- molecular N2 at an interstitial site in a-InGaZnO4 with a reduced density of 5.24 g/cm³, vs. gas-phase N2, Fermi level set to the CB edge, site by a void, relaxed structure for q = 0: N2 molecule, zero metal coordination on each N: HSE06 (relaxed in HSE06) (remark: a learned potential made the glass; not checked against measurements; without dispersion; one site in one model) E^f (q = 0) -0.02 eV
- COH adsorbate on Ru(0001): rev-vdW-DF2 (remark: this method missed its lab check) formation energy w.r.t. CH4(g) + H2O(g) + H2(g) 0.85 eV
- Ir(cyclo[CCHCHCHCH])(cod) adsorbed on Ir(111), cod: 1,5-cyclooctadiene: r2SCAN+rVV10//rev-vdW-DF2 (remark: the same calculation in rev-vdW-DF2 missed its lab check) formation energy (reference species: Ir(s), CH4(g), H2(g)) 11.97 eV
- interstitial molecular N2 in amorphous indium gallium oxide (In:Ga = 3:1), vs. gas-phase N2, Fermi level set to the CB edge, site by a void, relaxed structure for q = 0: N2 molecule, zero metal coordination on each N: HISS (remark: a learned potential made the glass; not checked against measurements; without dispersion; one site in one model) E^f (q = 0) 1.79 eV